{"formula": "SiO₂/Si(001) interface with a nearby oxygen vacancy", "case": "distance to interface 2 = 3.1 Å, in a-SiO₂, Si coordination number 2", "xc": "DFT (r2SCAN)", "remark": "one site in one model; one charge is only metastable; its rebonding leaves an atom further out short of a bond; the defect moves or rebonds away from this site; not converged with the cell's size; the same calculation in HSE06 missed its lab check", "energy of the +2/0 charge transition level above the valence-band maximum of silicon [eV]": -1.00}
{"formula": "interstitial H near the interface of ZrO₂/SiO₂ on Si(001)", "case": "0.3 Å into amorphous SiO₂ from interface 4 (lower Si(001)/SiO₂ interface), bonded to 1 O at charge +1 and to 1 Si at charge -1", "xc": "DFT (r2SCAN)", "remark": "one site in one model; one charge is only metastable; its depth differs with its charge; the same calculation in HSE06 missed its lab check", "energy of the +1/0 charge transition level above the valence-band maximum of silicon [eV]": 0.80, "energy of the 0/-1 charge transition level above the valence-band maximum of silicon [eV]": -0.38}
{"formula": "P on Si's site near the interface of HfO2/SiO2 on Si(001)", "case": "d = 2.1 Å into Si, interface 1: upper Si(001)/SiO₂", "xc": "TASK", "remark": "one site in one model; one charge is only metastable; includes a wider rearrangement of the stack; the same calculation in HSE06 missed its lab check", "energy of the 0/-1 charge transition level above the valence-band maximum of silicon [eV]": 1.06}
{"formula": "an O vacancy near the interface of Hf0.5Zr0.5O2/SiO2 on Si(001)", "case": "2.7 Å into the amorphous Hf0.5Zr0.5O2 from interface 2, the first interface of SiO2 with Hf0.5Zr0.5O2, at a site bonded to 1 Hf + 2 Zr", "xc": "HISS", "remark": "one site in one model; a metastable level in HSE06; includes a wider rearrangement of the stack; not converged with the cell's size; a lower structure may be missing; the same calculation in HSE06 missed its lab check", "energy of the +2/+1 charge transition level above the valence-band maximum of silicon [eV]": 1.06}
{"formula": "V_Si–H complex near the interface of Si₃N₄ on Si(001)", "case": "1.2 Å on the silicon side of interface no. 1", "xc": "hybrid DFT (HSE06)", "remark": "one site in one model; a metastable level; the passivant doesn't stay bonded at the defect; includes a wider rearrangement of the stack; its rebonding leaves an atom further out short of a bond; its depth differs with its charge; this method missed its lab check", "energy of the +1/0 charge transition level above the valence-band maximum of silicon [eV]": 0.27}
{"formula": "interstitial H near the interface of Al2O3 on Si(001)", "case": "7.9 Å into the Si from interface 2, the lower (001) face of Si against Al2O3, bonded to 2 Si at charge +1, bonded to 1 Si at charge -1", "xc": "HISS", "remark": "one site in one model; its depth differs with its charge; the same calculation in HSE06 missed its lab check", "energy of the +1/-1 charge transition level above the valence-band maximum of silicon [eV]": 1.06}
{"formula": "V_O carrying 2 extra H atoms near the Si₄O₅N₂/Si(001) heterointerface", "case": "at a depth of 1.5 Å in amorphous Si₄O₅N₂ from interface 1", "xc": "HISS", "remark": "one site in one model; a metastable level in HSE06; the passivant doesn't stay bonded at the defect; its depth differs with its charge; the same calculation in HSE06 missed its lab check", "energy of the +2/+1 charge transition level above the valence-band maximum of silicon [eV]": 1.02}
{"formula": "an N vacancy with added O near the interface of Si2N2O on Si(001)", "case": "0.2 Å into the Si from interface 1", "xc": "DFT (r2SCAN)", "remark": "one site in one model; one charge is only metastable; includes a wider rearrangement of the stack; the same calculation in HSE06 missed its lab check", "energy of the 0/-1 charge transition level above the valence-band maximum of silicon [eV]": 0.77}